Calculated properties

Within r²SCAN+SOC, CdPt5As [P4/mmm] (DFT-r2SCAN optimised crystal structure) is found to have a ballistic conductance per area (across the (001) plane) of 0.409 ×10¹⁵ S/m², a ballistic conductance per area (across the (100) plane) of 0.434 ×10¹⁵ S/m², a ballistic conductance per area (across the (110) plane) of 0.443 ×10¹⁵ S/m², a ballistic conductance per area (across the (101) plane) of 0.448 ×10¹⁵ S/m² and a ballistic conductance per area (across the (111) plane) of 0.450 ×10¹⁵ S/m².

Within LAK + defect scattering theory, the point defect Ni_i in NiAl (nickel monoaluminide) [Pm-3m] (remark: not checked against measurements; a host atom left its site as it relaxed) is found to have a residual resistivity in the dilute limit of 10.8 μΩ cm per at.%.

gaseous AuBr (name: gold monobromide) was studied in ωB97M-V without VV10//ωB97X-D3(BJ), where its dipole moment equals 3.91 D.

vacancy-compensated Ca-doped Pca2₁ HfO2, Ca on 3.12% of cation sites and vacancies on 1.56% of O sites ((001)-oriented film at +1% epitaxial strain, biaxial, one Hf31CaO63 special quasirandom structure, uniform switching in which polar layers become spacers and vice versa) was studied in r²SCAN+rVV10 (remark: not checked against measurements), where its switching barrier equals 35.0 meV per formula unit, its energy of the reversed state relative to the start, with the dopants left in place equals 14.1 meV per formula unit and its spontaneous polarization (half the charge switched along c) equals 47.3 μC/cm².

The Ti-C pair (Ti on Ru's site and interstitial C) in Ru [P63/mmc] (96-site supercell, 2.07 Å apart, sharing 4 host neighbours, C beside 5 Ru) was studied in PBEsol on rescaled r²SCAN geometries (remark: not checked against measurements), where its binding energy (positive if they attract) equals 0.488 eV.

An O atom (bonded to 4 In at 2.09 to 2.30 Å) in a-InGaZnO (In:Ga:Zn = 10:1:1) (defect-free, melt-quenched sample 3) was studied in DFT-r2SCAN (remark: such values missed their lab check; a learned potential made the glass), where its quadrupole coupling C_Q of ¹⁷O equals -2.81 MHz and its field-gradient asymmetry η equals 0.49.

the gas-phase dissociative ionization e⁻ + InH3(C2H4) → InH2(C2H4)⁺ + H + 2 e⁻ was studied in r²SCAN-D4//ωB97X-D3(BJ) (remark: not checked against measurements), where its thermochemical threshold energy at 0 K equals 9.10 eV.

Within HSE06 on r²SCAN geometries, a Zn atom (neighbours O at 1.98, 2.06, 2.08 and 2.32 Å; H at 1.71 Å; nearest metal Zn at 2.82 Å; 1.71 Å from the defect) at interstitial H (charge -1; as H on metal; nearest metals Zn at 1.7 Å, Zn at 1.8 Å, In at 2.7 Å, Zn at 2.7 Å and Zn at 2.9 Å) in amorphous InZnO_x (In/Zn = 1/3) (remark: such values missed their lab check; a learned potential made the glass; usually not the lowest form at this charge) is found to have a quadrupole coupling C_Q of ⁶⁷Zn of -22.1 MHz and a field-gradient asymmetry η of 0.72.